Computed values

LiNbO3-type zinc metastannate, +1.5% biaxial strain parallel to (11-20), zero out-of-plane strain; HSE; computed band gap: 2.88 eV; vs experimental value: unstrained ZnSnO3 (R3c): band gap = 3.4 eV
orthorhombic Ni3Au2AgPb2 in No. 38; GGA-PBEsol; computed band gap: 0.00 eV
monoclinic Hf2VSe4Te2 in No. 12, under an applied pressure of 6 GPa; HSE06+D3(BJ); computed band gap: 0.00 eV
orthorhombic B4BiAsSb2 in No. 38, ε_biax = -0.8% in the (001) plane; HSE; computed band gap: 1.00 eV
Al2Te3 in Imm2; HSE; computed band gap: 1.78 eV; vs experimental value: Al2Te3 (phase not stated): band gap = 2.4 eV
orthorhombic LiAgScAlSe4 in No. 39; PBE0; computed band gap: 2.29 eV
rhombohedral Sc5Hf3C8 in No. 166; HSE; computed band gap: 0.00 eV
tetragonal Be2SnPbAs4 in No. 82; HSE; computed band gap: 0.60 eV
trigonal ordered ZrPtSe3.5Te0.5 in No. 156; HSE; computed band gap: 0.00 eV
BaYLiSe3 in P21/m; HSE; computed band gap: 2.27 eV
rhombohedral CdPb3S3Se in No. 160, using the MgPb3S3Se cell parameters; HSE; computed band gap: 0.87 eV
cubic ZrPt7 in No. 225, +3% strain applied along the [111] axis; HSE; computed band gap: 0.00 eV